First-principles data

NaFeV2O7 in C2, #5; r2SCAN+U shifted to the HSE06 gap; refractive index at 589 nm for light polarized at 16° to a: 2.14; n (E ∥ b, λ = 589 nm): 2.20; n at 589 nm along the indicatrix axis 29° from the crystallographic c axis: 2.26
K2TbDyS4 in P2/m, #10; r2SCAN+rVV10 shifted to the HSE06 gap; refractive index at 589 nm normal to the ab plane: 2.18; n (E ∥ b, λ = 589 nm): 2.31; refractive index n along [100] at λ = 589 nm: 2.31